Simulation summary

## clean TiN(100) surface, reaction MoCl5 → MoCl4* + Cl* at a full inhibitor layer of octylphosphonic acid (bound by OctPO3H2 → PC8H18O3* + ½ H2; 5.0 per nm²), less one molecule per cell,, 1.78 nm² cell, gas at 10 Pa
transition-state theory on r2SCAN+rVV10 results
remark: not checked against measurements; a product has no bond to the surface, and might desorb; an unconfirmed saddle; each molecule is taken to wait as the bound ion; with estimated vibrations
log k<sub>b</sub> (base 10, backward reaction, s⁻¹) at 400 °C: 6.4

## bare W(110) surface, reaction C5H14NSi* → CH2* + C4H12NSi* at a full inhibitor layer of (dimethylamino)trimethylsilane (bound by SiMe3(NMe2) → SiC5H14N* + ½ H2; 2.0 per nm²), 1.48 nm² cell
optB88-vdW//r2SCAN+rVV10 results
remark: r2SCAN+rVV10 missed its lab check on layers' densities and losses
activation energy barrier: 0.23 eV

## amorphous SiO<sub>2</sub> with a methylated surface, used as a model of SiOCH, having 2.8 Si-CH<sub>3</sub> and 1.4 OH per square nanometer, reaction O-H* + Ir(MeCp)(chd) → O-Ir(chd)* + MeCpH (Ir(MeCp)(chd) = (1,3-cyclohexadiene)(methylcyclopentadienyl)iridium), 1.45 nm² cell, gas at 10 Pa
transition-state theory on HSE06-D3(BJ)//r2SCAN+rVV10 results
remark: r2SCAN+rVV10 missed its lab check on sticking probabilities; one patch of a glass that a learned potential made; the slab may have a lower form
log10 of the net rate per site in s⁻¹ at 150 °C, for this reaction in the absence of competing ones: -12.7
log10 of the net rate per site in s⁻¹ at 250 °C, for this reaction in the absence of competing ones: -9.6
log10 of the net rate per site in s⁻¹ at 350 °C, for this reaction in the absence of competing ones: -7.7
log10 of the net rate per site in s⁻¹ at 450 °C, for this reaction in the absence of competing ones: -6.6

## a-HfO<sub>2</sub> slab with 6.7 surface OH per nm², reaction [C6H6N]* + Hf(OiPr)4 → OiPr* + [C6H6N]Hf(OiPr)3 (Hf(OiPr)4 = tetraisopropoxohafnium) at a full inhibitor layer of aniline (bound by aniline + OH* → C6H6N* + H2O; 4.2 per nm²), 1.19 nm² cell, gas at 10 Pa
transition-state theory on HSE06-D3(BJ)//r2SCAN+rVV10 results
remark: not checked against measurements; one patch of a glass that a learned potential made; the separated products may be too high; with estimated vibrations
k<sub>B</sub> T² d ln k<sub>des</sub>/dT for the gaseous product at 250 °C: 1.07 eV
log10[k<sub>des</sub>(product) (s⁻¹)] at 250 °C: 10.0

## bare Cu(111) surface, reaction Rh(acac)3 → C15H20O6Rh* + H* (by C-H scission; Rh(acac)3 = tris(acetylacetonato)rhodium), 1.48 nm² cell, gas at 10 Pa
transition-state theory on rev-vdW-DF2//r2SCAN+rVV10 results
remark: this method missed its lab check on sticking probabilities; a lower, reacted state exists; assumes that the H is carried off
log10 of the net rate per site in s⁻¹ at 150 °C, for this reaction in the absence of competing ones: -6.1
log10 of the net rate per site in s⁻¹ at 250 °C, for this reaction in the absence of competing ones: -5.6
log10 of the net rate per site in s⁻¹ at 350 °C, for this reaction in the absence of competing ones: -5.2
log10 of the net rate per site in s⁻¹ at 450 °C, for this reaction in the absence of competing ones: -4.8